Calculated properties

With vdW-DF2, we obtain for Zr-site Na in rhombohedral Zr2V3Cr [R-3m] (1 in 8) a density of states within about 0.4 eV of the Fermi level of 1.433 states/eV per atom. Calculations on the (11-20) facet of rhombohedral Sr2RhZn [R3m] (6.5 Å film) with BLYP yield a computed band gap of 0.00 eV. With DFT (r2SCAN), we obtain for a neutral Ru vacancy in TiRuO3 [R-3] (40-atom cell, from the pure elements) a defect formation energy of -1.29 eV. With hybrid DFT (HSE06), we obtain for the (110) facet of orthorhombic Hf3TiIn [Cmcm] (8.1 Å film) a density of states within about 0.2 eV of the Fermi level of 0.895 states/eV per atom. With DFT (r2SCAN), we obtain for Se-site Br (site 3 of 4) in monoclinic Cd2ZnSSe2 [Pm] (1 in 8) a lattice constant a of 7.337 Å, a lattice constant b of 4.142 Å, a lattice constant c of 10.26 Å, a mean distance from the doped site to its 4 nearest neighbours of 2.824 Å and a change in volume per atom of 2.356 %. Calculations on tetragonal Ta4NbW11 [P-4m2] with optPBE-vdW yield a density of states within about 0.4 eV of the Fermi level of 0.483 states/eV per atom. With DFT (r2SCAN), we obtain for the (010) facet of monoclinic Ag2SiTe3 [P21/c] (7.3 Å film) a computed band gap of 0.76 eV. With PET-OMat-S (machine-learned potential), we obtain for Zn-site Al in tetragonal ScHfRhZn [P4mm] (1 in 8) a substitution energy of -0.21 eV. Calculations on B substituting for N (site 4 of 4) in Ta3Nb4N7 [I4/mmm] (7.14% B) with r2SCAN-L yield a density of states within about 0.4 eV of the Fermi level of 0.408 states/eV per atom. Calculations on a sheet of HfZrS4 [C2/m] (2 layers) with rVV10 yield an ionization energy of 6.55 eV. Calculations on O-site N in rhombohedral CaZrO3 (calcium zirconate) [R-3] (1 in 18) with r2SCAN+D3(BJ) yield a net spin moment of the cell of 1 μB and a largest spin moment on one atom of 0.707 μB. With PET-OMAD-S (machine-learned potential), we obtain for rhombohedral Ga6NP4As [R3] an elastic constant C44 of 40.32 GPa, a highest zone-centre vibration of the computed cell of 488.4 cm⁻¹, a Poisson's ratio (Hill average) of 0.262, a Vickers hardness (empirical estimate) of 7.261 GPa, a longitudinal speed of sound in a polycrystal of 5.646 km/s and a transverse speed of sound in a polycrystal of 3.206 km/s. With HSEsol, we obtain for the (010) facet of orthorhombic Ti2WCo3Ge3 [Amm2] (5.2 Å film) a net moment of 0.78 μB/atom. With MACE-MPA-0 (machine-learned potential), we obtain for tetragonal CaRuNiGa2 [I-4m2] an energy of formation of -0.39 eV/atom. Calculations on tetragonal Ta2Mo5 [I4/mmm] with EAM (force field) yield a shear modulus (Hill average) of 103.6 GPa, a Young's modulus (Hill average) of 272.0 GPa, an elastic constant C11 of 373.1 GPa, an elastic constant C12 of 175.8 GPa, an elastic constant C13 of 174.7 GPa and an elastic constant C33 of 383.2 GPa. With hybrid DFT (HSE06), we obtain for the (110) facet of tetragonal PtNi4 [I4/m] (8.0 Å film) (remark: doubtful: it includes the strain energy of another functional's geometry) a surface energy of 1.62 J/m2.